Calculated properties

tetragonal Hf$_4$PtRh (space group P4/mmm) | PET-MAD-S 1.6 (machine-learned potential) | shear modulus (Hill average) 47.95 GPa | Young's modulus (Hill average) 128.3 GPa | elastic constant C11 187.3 GPa | elastic constant C12 120.4 GPa | elastic constant C13 108.9 GPa | elastic constant C33 150.8 GPa
PbCd3Te4 (space group Cm) | PET-OMAD-S (machine-learned potential) | shear modulus (Hill average) 7.90 GPa | Young's modulus (Hill average) 21.51 GPa | Poisson's ratio (Hill average) 0.362 | longitudinal speed of sound in a polycrystal 2.394 km/s | transverse speed of sound in a polycrystal 1.113 km/s | elastic Debye temperature 114.8 K
tetragonal Cs$_2$N$_3$Br (space group P4/mbm) | PBEsol | shear modulus (Hill average) 8.87 GPa | Young's modulus (Hill average) 22.53 GPa | elastic constant C11 28.20 GPa | elastic constant C12 11.98 GPa | elastic constant C13 9.64 GPa
monoclinic zinc metastannate (ZnSnO$_3$) (space group C2/m) | PET-OMat-S (machine-learned potential) | shear modulus (Hill average) 51.64 GPa | Young's modulus (Hill average) 135.8 GPa | Poisson's ratio (Hill average) 0.314 | longitudinal speed of sound in a polycrystal 5.625 km/s | transverse speed of sound in a polycrystal 2.927 km/s | elastic Debye temperature 417.0 K
Au2Ag3 (space group R-3m) | EAM (force field) | shear modulus (Hill average) 33.07 GPa | Young's modulus (Hill average) 91.01 GPa | elastic constant C11 187.1 GPa | elastic constant C12 106.0 GPa | elastic constant C13 84.91 GPa | elastic constant C33 177.1 GPa
rhombohedral AlRhF$_6$ (space group R$\bar{3}$) | PBEsol | shear modulus (Hill average) 47.43 GPa | Young's modulus (Hill average) 108.4 GPa | highest zone-centre vibration of the computed cell 649.5 cm⁻¹ | energy of mixing from RhF3 and AlF3 in the R-3c structure 54.18 meV/atom | Poisson's ratio (Hill average) 0.143 | longitudinal speed of sound in a polycrystal 5.016 km/s
keutschite (AgCu$_2$AsS$_4$) | MACE-MPA-0 (machine-learned potential) | shear modulus (Hill average) 18.03 GPa | Young's modulus (Hill average) 48.82 GPa | elastic constant C11 73.61 GPa | elastic constant C12 51.94 GPa | elastic constant C13 46.84 GPa | elastic constant C33 65.30 GPa
tetragonal CaHgF$_4$ (space group P4/mmm) | PET-OMAD-S (machine-learned potential) | shear modulus (Hill average) 13.70 GPa | Young's modulus (Hill average) 39.06 GPa | highest zone-centre vibration of the computed cell 367.4 cm⁻¹ | Poisson's ratio (Hill average) 0.426 | longitudinal speed of sound in a polycrystal 4.082 km/s | transverse speed of sound in a polycrystal 1.465 km/s
Sr2GaNbO6 (space group I4/m) | PBEsol (remark: doubtful: the cell is unstable against strain in DFT) | shear modulus (Hill average) 60.77 GPa | Young's modulus (Hill average) 163.0 GPa | elastic constant C11 288.2 GPa | elastic constant C12 88.35 GPa | elastic constant C13 125.3 GPa | elastic constant C33 290.9 GPa
monoclinic ordered Cs$_{1.5}$K$_{0.5}$LiP (space group Pm) | PBEsol | shear modulus (Hill average) 6.09 GPa | Young's modulus (Hill average) 16.27 GPa | Poisson's ratio (Hill average) 0.335 | longitudinal speed of sound in a polycrystal 2.728 km/s | transverse speed of sound in a polycrystal 1.358 km/s
tetragonal ordered AlP$_{0.25}$As$_{0.5}$Sb$_{0.25}$ (space group I$\bar{4}$) | PET-OMAD-S (machine-learned potential) | shear modulus (Hill average) 35.64 GPa | Young's modulus (Hill average) 90.57 GPa | elastic constant C11 98.28 GPa | elastic constant C12 49.96 GPa | elastic constant C13 49.66 GPa | elastic constant C33 96.85 GPa
Mn2IrB2 (space group Cmmm) | PET-OMat-S (machine-learned potential) | shear modulus (Hill average) 144.2 GPa | Young's modulus (Hill average) 349.8 GPa | Poisson's ratio (Hill average) 0.213 | longitudinal speed of sound in a polycrystal 5.970 km/s | transverse speed of sound in a polycrystal 3.606 km/s | elastic Debye temperature 556.6 K
orthorhombic Cs$_2$AuCl (space group Cmcm) | PET-MAD-S 1.6 (machine-learned potential) | shear modulus (Hill average) 5.32 GPa | Young's modulus (Hill average) 14.01 GPa | Poisson's ratio (Hill average) 0.316 | longitudinal speed of sound in a polycrystal 1.996 km/s | transverse speed of sound in a polycrystal 1.035 km/s | elastic Debye temperature 99.54 K
rhombohedral In$_3$Ga$_2$Al$_2$Sb$_7$ (space group R3m) | PBEsol | shear modulus (Hill average) 24.23 GPa | Young's modulus (Hill average) 62.08 GPa | elastic constant C11 82.64 GPa | elastic constant C12 31.87 GPa | elastic constant C13 26.57 GPa | elastic constant C33 90.50 GPa
orthorhombic Tl$_4$InP$_3$S$_3$ (space group Pmm2) | PET-OMat-S (machine-learned potential) | shear modulus (Hill average) 13.40 GPa | Young's modulus (Hill average) 34.56 GPa | highest zone-centre vibration of the computed cell 309.8 cm⁻¹ | energy of mixing from In5P3S3 and Tl5P3S3 in the Pmm2 structure 12.07 meV/atom | Poisson's ratio (Hill average) 0.290 | longitudinal speed of sound in a polycrystal 2.804 km/s
tetragonal BaAg$_2$Se$_2$ (space group I4/mmm) | PET-OMAD-S (machine-learned potential) | shear modulus (Hill average) 21.23 GPa | Young's modulus (Hill average) 56.22 GPa | elastic constant C11 87.88 GPa | elastic constant C12 33.74 GPa | elastic constant C13 37.78 GPa | elastic constant C33 84.22 GPa
trigonal PbGe$_8$Si$_3$ (space group P3m1) | PBEsol | shear modulus (Hill average) 39.69 GPa | Young's modulus (Hill average) 99.14 GPa | elastic constant C11 121.8 GPa | elastic constant C12 43.15 GPa | elastic constant C13 29.56 GPa | elastic constant C33 144.1 GPa
tetragonal Ag$_2$AlBSe$_4$ (space group I$\bar{4}$) | PET-OMAD-S (machine-learned potential) | shear modulus (Hill average) 17.88 GPa | Young's modulus (Hill average) 49.37 GPa | highest zone-centre vibration of the computed cell 535.8 cm⁻¹ | Poisson's ratio (Hill average) 0.381 | longitudinal speed of sound in a polycrystal 4.090 km/s | transverse speed of sound in a polycrystal 1.795 km/s
Ti2RuAl3 (space group P3m1) | PET-OMAD-S (machine-learned potential) (remark: doubtful: the cell is unstable against strain in DFT) | shear modulus (Hill average) 38.62 GPa | Young's modulus (Hill average) 104.3 GPa | elastic constant C11 170.7 GPa | elastic constant C12 90.62 GPa | elastic constant C13 69.22 GPa | elastic constant C33 252.7 GPa
rock-salt BaO (space group Fm-3m) | PET-OMAD-S (machine-learned potential) | shear modulus (Hill average) 38.11 GPa | Young's modulus (Hill average) 97.32 GPa | energy relative to the P63/mmc structure -3.28 meV/atom | Poisson's ratio (Hill average) 0.277 | longitudinal speed of sound in a polycrystal 4.503 km/s | transverse speed of sound in a polycrystal 2.502 km/s [observed: shear modulus 36.7 GPa, Poisson's ratio 0.282 (rock salt, 280 K, adiabatic, Hill average of single-crystal constants, ultrasonic pulse), longitudinal speed of sound 4.528 km/s (rock salt, 296 K, adiabatic, Hill average of single-crystal constants, ultrasonic pulse), transverse speed of sound 2.43 km/s (rock salt, 298 K, adiabatic, Hill average of single-crystal constants, ultrasonic pulse)]
tetragonal BeCdGe$_2$Sb$_4$ (space group I$\bar{4}$) | SevenNet-0 (machine-learned potential) | shear modulus (Hill average) 6.93 GPa | Young's modulus (Hill average) 19.71 GPa | elastic constant C11 50.35 GPa | elastic constant C12 40.96 GPa | elastic constant C13 37.80 GPa | elastic constant C33 47.76 GPa
tetragonal calcium tungstate (CaWO$_4$) (space group I4$_1$/a) | PBEsol | shear modulus (Hill average) 28.72 GPa | Young's modulus (Hill average) 77.10 GPa | elastic constant C11 142.8 GPa | elastic constant C12 70.71 GPa | elastic constant C13 45.89 GPa | elastic constant C33 128.5 GPa [observed: shear modulus 37 GPa, Young's modulus 96 GPa, C11 143 GPa (single crystal, 293 K), C12 61 GPa (scheelite, single crystal, 298 K), C13 39.2 GPa (tetragonal, single crystal, 298 K), C33 130.18 GPa (single crystal)]
triclinic ordered SnS$_{1.5}$Te$_{0.25}$Se$_{0.25}$ (space group P1) | SevenNet-l3i5+D3(BJ) (machine-learned potential) | shear modulus (Hill average) 11.51 GPa | Young's modulus (Hill average) 30.11 GPa | highest zone-centre vibration of the computed cell 306.3 cm⁻¹ | Poisson's ratio (Hill average) 0.308
hexagonal TiWInC (space group P6$_3$mc) | PET-OMat-S (machine-learned potential) | shear modulus (Hill average) 92.93 GPa | Young's modulus (Hill average) 232.0 GPa | elastic constant C11 262.0 GPa | elastic constant C12 78.05 GPa | elastic constant C13 108.5 GPa | elastic constant C33 271.4 GPa